[r²SCAN] rhombohedral TiVC2 [No. 166]: E_form = -0.77 eV per atom
[r2SCAN+D4] monoclinic Li5CuI3Br3 [No. 8]: E_form = -1.31 eV per atom
[r²SCAN] hexagonal Mo2Os7C [No. 187]: E_form = 0.02 eV per atom
[r²SCAN] hexagonal BeRh2SiO6 [No. 187]: E_form = -1.57 eV per atom
[r²SCAN] hexagonal Li3BaHg2 [No. 191]: E_form = -0.37 eV per atom
[r2SCAN+rVV10] LiAgTe [F-43m]: E_form = -0.61 eV per atom
[r²SCAN] wurtz-kesterite Ag2ZnSiS4: E_form = -0.61 eV per atom
[r²SCAN] orthorhombic ZrPdP [No. 62]: E_form = -1.16 eV per atom
[r²SCAN] monoclinic SrPtRh2O6 [No. 12]: E_form = -1.34 eV per atom
[vdW-DF3-opt2] cubic lithium magnesium nitride [No. 216]: E_form = -0.79 eV per atom
[r2SCAN+rVV10] orthorhombic K3NbWO7 [No. 36]: E_form = -2.55 eV per atom
[r2SCAN+D4] trigonal Hg3TiSe2F6 [No. 164]: E_form = -2.09 eV per atom